Simulation summary

1. (11-20) hexagonal Ni2La2GeSi surface [P-6m2], d_slab = 6.1 Å: r2SCAN N(E) within ~0.2 eV of E_F 1.084 states/eV per atom
2. (100) monoclinic Sn2InAu8 surface [C2/m], d_slab = 7.4 Å: PBEsol N(E) within ~0.2 eV of E_F 0.390 states/eV per atom
3. (100) tetragonal Ni2CoW surface [I4/mmm], d_slab = 3.5 Å: r2SCAN (remark: doubtful: the cells may be in different spin or electronic states, so their differences needn't come from the stated change) N(E) within ~0.2 eV of E_F 1.294 states/eV per atom
4. FeMn3Hf2, film, in (10-10) orientation,, around 12 Å in thickness, indices relative to the ordered structure's axes: r2SCAN (remark: doubtful) N(E) within ~0.2 eV of E_F 0.783 states/eV per atom, spin polarisation of the electronic states near the Fermi level 4.76 %, maximum atom-resolved spin moment 3.626 μB
5. RuRhZnSn [F-43m], (110) surface, 4.4 Å film: HSE06 N(E) within ~0.2 eV of E_F 0.628 states/eV per atom
6. (001) monoclinic Zr2Sc2N3 surface [C2/m], d_slab = 5.4 Å: HSE06 N(E) within ~0.2 eV of E_F 0.564 states/eV per atom
7. Au6Ag5Sn [C2/m], (010) surface, 13.1 Å film: vdW-DF-C09 N(E) within ~0.2 eV of E_F 0.280 states/eV per atom
8. (110) tetragonal GaRh2Ta surface [P4/mmm], d_slab = 4.1 Å: PBEsol N(E) within ~0.2 eV of E_F 0.699 states/eV per atom
9. tetragonal PdFe4Hf5 [P4/mmm]: HLE17 N(E) within ~0.2 eV of E_F 0.487 states/eV per atom
10. HfGeTe, film, in (100) orientation,, approx. thickness 10 Å, Sn instead of the outermost Ge: HSEsol+SOC (remark: doubtful) N(E) within ~0.2 eV of E_F 0.197 states/eV per atom
11. (010) orthorhombic CoZr2Si surface [Pmc21], d_slab = 5.3 Å: optB88-vdW N(E) within ~0.2 eV of E_F 0.954 states/eV per atom
12. tetragonal ZnAgAu2 [P4/mmm]: rVV10 N(E) within ~0.2 eV of E_F 0.274 states/eV per atom, ⟨v_F⟩ 10.53 10⁵ m/s
13. TiRuRhZn, (110) film, about 9 Å thick, with Ir for the outermost Rh: r2SCAN N(E) within ~0.2 eV of E_F 0.635 states/eV per atom
14. (010) orthorhombic Mo3TaTi surface [Fmm2], d_slab = 6.8 Å: PBEsol (remark: doubtful: the average over energy may be far from the value at the Fermi level itself, and can even change the other way) N(E) within ~0.2 eV of E_F 1.134 states/eV per atom
15. rhombohedral MnAgSe2 [R3m]: r2SCAN (remark: not the ground state) N(E) within ~0.2 eV of E_F 0.369 states/eV per atom, ⟨v_F⟩ 3.664 10⁵ m/s, spin polarisation of the electronic states near the Fermi level 99.92 %, maximum atom-resolved spin moment 4.090 μB
16. (110) orthorhombic TaSi2C3 surface [Cmc21], d_slab = 14.7 Å: HSE06 N(E) within ~0.2 eV of E_F 0.249 states/eV per atom
17. tetragonal AgPt [P4/nmm]: HSE06 N(E) within ~0.2 eV of E_F 0.422 states/eV per atom, ⟨v_F⟩ 7.992 10⁵ m/s
18. (010) orthorhombic Sn4Ir surface [Ccce], d_slab = 23.0 Å: optB86b-vdW (remark: doubtful) N(E) within ~0.2 eV of E_F 0.352 states/eV per atom
19. (10-10) hexagonal PtHfGe surface [P-62m], d_slab = 5.8 Å: HISS N(E) within ~0.2 eV of E_F 0.560 states/eV per atom
20. monoclinic Ti4C2O [C2/m]: r2SCAN N(E) within ~0.2 eV of E_F 0.387 states/eV per atom
21. Zr5CaN6, film, in (010) orientation,, roughly 15 Å in thickness, corresponding to a {110} face of the cubic parent: PBEsol N(E) within ~0.2 eV of E_F 0.318 states/eV per atom
22. rhombohedral Cu6Pt [R-3m]: HSE06 N(E) within ~0.2 eV of E_F 0.227 states/eV per atom
23. tetragonal BiPd5Se2 [I4/mmm], atomically thin sheet, 3 layers thick: r2SCAN+SOC N(E) within ~0.2 eV of E_F 0.545 states/eV per atom
24. MoMnGaC [P-3m1]: HSE12 N(E) within ~0.2 eV of E_F 0.248 states/eV per atom, spin polarisation of the electronic states near the Fermi level 22.66 %, maximum atom-resolved spin moment 3.221 μB